Calculated properties

[r2SCAN+D3(BJ)] Hf2Pt2Se7Te [Pm]: calculated band gap = 0.00 eV